Computed values

Compound; Symmetry; Case; Functional; Remark; Result
an isolated pair of neutral F and Co atoms; -; lowest electronic state found; scalar-relativistic r²SCAN; -; "E(HOMO) at a distance of 0.125 Å -7.80 eV; E(HOMO) at a distance of 0.15 Å -6.31 eV; E(HOMO) at a distance of 0.2 Å -6.19 eV; E(HOMO) at a distance of 0.25 Å -6.28 eV; E(HOMO) at a distance of 0.3 Å -6.60 eV; E(HOMO) at a distance of 0.35 Å -5.19 eV"
SF6 adsorbed on a bare CoSi2(111) slab with a Si-Co-Si surface trilayer; -; coverage 0.91 per nm², reacted: split into SF3 (on Co) and 3 × F (on Si), 3 S-F bonds opened; vdW-DF2; "not checked against measurements; other products may be lower"; reaction energy for chemisorption from the gas, with reaction at the surface (negative = exothermic) -5.67 eV
reaction in water with H2O and Ti(NH2)3(NHTi(NH2)3) as reactants and Ti(NH2)4 and Ti(OH)(NH2)3 as products; -; 1 M undissociated species in pure water, implicit solvent only; ωB97M-V/C-PCM//B3LYP-D4; checked against only a few measurements; reaction Gibbs energy ΔrG at 25 °C -88.3 kJ mol⁻¹
4H-SiC; P63mc; Cl on C's site next to interstitial H, 4H polytype, charge +1, spin 1/2, on the quasi-cubic site of C, about C1 symmetry, nucleus: Si with 4 C at 1.88 to 1.89 Å, 4.88 Å from the atom with the most spin; r²SCAN on HSE06 geometries; -; site spin magnetisation (Voronoi-cell integration) 0.010 electrons
monoclinic HfO2; -; Ta_Hf, ground-state configuration in each charge state; DD-r²SCAN; "the supercell may bias an open shell's anisotropy; not checked against measurements"; "lowest principal elastic dipole moment at charge -1 and EF = Ev (positive sign: defect expands the lattice) -0.8 eV; second-largest principal value of the elastic dipole tensor Pij at q = -1 with the Fermi level at the valence band edge (positive sign for expansion) 0.8 eV; largest principal value of the elastic dipole tensor in charge state -1 with the Fermi level at the VBM (positive for lattice expansion) 6.7 eV"
RhF(ads) → Rh(ads) + F(ads) on Si-covered Rh(111) (15.9 Si atoms/nm²); -; slab cell with a surface area of 1.01 nm²; harmonic transition-state theory on RPBE//rev-vdW-DF2; -; "log10(k1/s⁻¹), forward step, T = 200 °C 9.4; log10(k1/s⁻¹), forward step, T = 300 °C 9.9; log10(k1/s⁻¹), forward step, T = 400 °C 10.3; log10(k_rev/s⁻¹) at 300 °C, per site at unit coverages 5.6"
W_5 on TiN(111):F, with F in all sites of the next N layer; -; putative global minimum, unreacted with the surface; DFT-PBEsol; "the same calculation in r2SCAN+rVV10 missed its lab check; a larger cell may hold a lower, longer shape; rests on an intact structure that is metastable against reacting with the surface; an idealized termination"; "per-atom dissociation energy of the supported cluster into isolated adatoms 5.00 eV; detachment energy of one atom to an isolated adatom 7.19 eV; E/atom above the bulk metal 4.07 eV; binding energy per atom relative to free atoms (positive = bound) 5.07 eV; fragmentation energy into adsorbed clusters of 3 and 2 atoms 7.95 eV"
gaseous ZnCl2(OMe2); -; name: dichloro(dimethyl ether)zinc; ωB97M-V without VV10//ωB97X-D3(BJ); not checked against measurements; rotationally averaged electronic polarisability in the static limit 12.4 Å³
HF over fluorinated c-Y2O3(111) (bixbyite, 9.3 F per nm²); -; coverage 0.52 × 10¹⁴ cm⁻², molecular state; r²SCAN+rVV10; "one of several forms of this termination; at best metastable, as a reacted form is lower in r2SCAN+rVV10"; "adsorption-induced deformation energy of the surface 0.22 eV; adsorbate deformation energy 0.13 eV; interaction term of the adsorption energy, with adsorbate and surface in their deformed geometries -1.24 eV; nonlocal dispersion contribution to the adsorption energy -0.08 eV; ΔZPE_ads 0.08 eV; highest harmonic wavenumber of the adsorbate 2718 1/cm"
amorphous In-Ga mixed oxide with a molar In-to-Ga ratio of 2:1; -; "O atom (bonded to 3 In and 1 Ga; to 2 In and 1 Ga without the defect; 2.71 Å from the defect) at an O vacancy holding one H (charge -1; as H on metal; the missing O was bonded to 3 In and 1 Ga; nearest metals In at 1.7 Å, Ga at 2.2 Å, In at 2.2 Å, Ga at 2.5 Å and Ga at 3.5 Å)"; HSE06 on r²SCAN geometries; "such values missed their lab check; a learned potential made the glass; metals trap two of the electrons, and in HSE06 such forms are almost never as stable as charge +1; the sign means little, as η is near 1"; ¹⁷O quadrupolar coupling constant C_Q 2.00 MHz
clean Ir(111); -; H2 adsorbed, in-plane cell area 1.02 nm²; r²SCAN+rVV10; -; "adsorption-induced change in cell dipole moment, positive with the positive end outward 0.03 e Å; change in work function upon adsorption -0.05 eV; adsorption-energy ZPE correction 0.02 eV; harmonic adsorption entropy at 250 °C and 1 bar -38 J/(mol K)"
SiO2 (amorphous, densified); -; one H2 molecule, lowest-energy site in one cell, centered 2.76 Å from the nearest atom of the pristine glass, shortest contact H–O 2.47 Å; rev-vdW-DF2 on r²SCAN+rVV10 geometries; "not checked against measurements; the glass is a bond-switching model"; energy of solution from the gas phase (negative if energetically favourable) -0.07 eV